DFT results

formula	space group	case	functional	remark	surface energy [J/m2]
PdNiIn$_{3}$(11-20) surface	#156	film thickness 8.9 Å	PBE	doubtful: it includes the strain energy of another functional's geometry	0.88
ZrNiSi2	Pmn21	(100) surface, 5.8 Å film	PET-OMat-S (machine-learned potential)	-	1.40
TaWMo$_{2}$(110) surface	#225	film thickness 4.5 Å	PBEsol	-	3.12
Ti$_{3}$NbN$_{4}$(100) surface	#139	film thickness 4.3 Å	PBE	-	1.24
WSiC$_{2}$(11-20) surface	#156	film thickness 9.3 Å	LDA	doubtful: it includes the strain energy of another functional's geometry	2.49
Cu$_{2}$Al$_{3}$(001) surface	#71	film thickness 20.8 Å	PBEsol	-	1.00
CuPt-ordered InGaAs2	R3m	(11-20) surface, 6.2 Å film	PET-OMat-S (machine-learned potential)	-	0.49
body-centered cubic Sr(311) surface	-	film thickness 5.1 Å	PBEsol	-	0.43
LaGa$_{2}$(001) surface	#74	film thickness 4.2 Å	r2SCAN	-	1.16
CuO(101) surface	#131	film thickness 5.0 Å	BLYP	doubtful: it includes the strain energy of another functional's geometry	0.23
GeSiO$_{4}$(100) surface	#31	film thickness 8.4 Å	PET-MAD-S 1.6 (machine-learned potential)	-	2.29
Al$_{3}$NPAs(11-20) surface	#156	film thickness 7.3 Å	PBE+D2	doubtful: it includes the strain energy of another functional's geometry	0.58
NbVO$_{5}$(010) surface	#8	film thickness 7.4 Å	r2SCAN+rVV10	-	0.64
KCrS2	R-3m	(11-20) surface, 7.2 Å film	LDA	doubtful: it includes the strain energy of another functional's geometry	0.84
delta-TiH$_{2}$(110) surface	#225	film thickness 7.7 Å	PBEsol	-	1.88
GeSc2Se2Te2	Imm2	(100) surface, 8.6 Å film	PBE	-	0.21
Ti2NbAl3	P-3m1	(10-10) surface, 15.6 Å film	PBE	doubtful: it includes the strain energy of another functional's geometry	1.86
FeTi2S2Se2	C2/m	(001) surface, 15.7 Å film	PBE	doubtful: it includes the strain energy of another functional's geometry	1.14
NaC(110) surface	#142	film thickness 4.8 Å	LAK	doubtful: it includes the strain energy of another functional's geometry	0.48
NaCuO2	C2/m	(010) surface, 6.9 Å film	r2SCAN	-	2.10
γ-MoC	P-6m2	(11-20) surface, 10.2 Å film	LDA (VWN)	doubtful: it includes the strain energy of another functional's geometry	3.87
CsCl-type CsBr(110) surface	#221	film thickness 12.0 Å	PBE	doubtful: it includes the strain energy of another functional's geometry	0.11
PdNiGe$_{2}$(100) surface	#31	film thickness 7.0 Å	PET-OMat-S (machine-learned potential)	-	1.10
hexagonal LaCl$_{3}$(0001) surface	#176	film thickness 8.8 Å	PET-OMat-S (machine-learned potential)	-	0.27